Computed values

When Li2AgAuHfS4 in I222 is calculated with mBJ, the electron effective mass m* is 0.47 m₀. When orthorhombic CdCaBaSe3 in No. 63 is calculated with r2SCAN meta-GGA, the electron effective mass m* is 0.26 m₀. When orthorhombic InMg2PN4 in No. 31 is calculated with EV93, the electron effective mass m* is 0.30 m₀. When tetragonal HfK2BrI5 in No. 107 is calculated with r2SCAN meta-GGA (remark: doubtful), the electron effective mass m* is 1.07 m₀. We ran TASK on Sr3PbO4 in Pm-3m and found that its electron effective mass m* is 0.38 m₀. When NaLa2TaS4O2 in P1 is calculated with r²SCAN+D3(BJ)-ATM (remark: doubtful), the electron effective mass m* is 1.02 m₀. When orthorhombic Al3BP2As2 in No. 25 is calculated with MGGAC, the electron effective mass m* is 0.38 m₀. When Ga3Al3B2As8 in R3m is calculated with PBEsol+D3(BJ), the electron effective mass m* is 0.25 m₀. We ran MS1 on rhombohedral Be4NaP3 in No. 166 and found that its electron effective mass m* is 0.36 m₀. When tetragonal dilithium cyanamide in No. 139 is calculated with AM05, the electron effective mass m* is 0.93 m₀. When tetragonal CdLiRbS2 in No. 119 is calculated with TASK, the electron effective mass m* is 0.36 m₀. When tetragonal Ag2BeGeSe4 in No. 82 is calculated with DFT (PBEsol), the electron effective mass m* is 0.09 m₀.